Compound; Space group; Functional; Harmonic volumetric phonon heat capacity ρc_v at 298 K calculated with r²SCAN+U [MJ/(m³·K)]
LiNi2CrO4; Fmmm; derived from harmonic phonons (r2SCAN+U, with PBEsol+U's Born charges); 3.57
ilmenite-type cobalt titanate; -; derived from harmonic phonons (r2SCAN+U, with PBEsol+U's Born charges); 3.04